DFT results

| Formula | Symmetry | Functional | Elastic constant C33 [GPa] | Elastic constant C44 [GPa] | Poisson's ratio (Hill average) | Longitudinal speed of sound in a polycrystal [km/s] | Transverse speed of sound in a polycrystal [km/s] | Elastic Debye temperature [K] |
|---|---|---|---|---|---|---|---|---|
| Ti3CoZn2 | P4/mmm | PBEsol | 161.4 | 30.81 | 0.386 | 5.420 | 2.338 | 325.4 |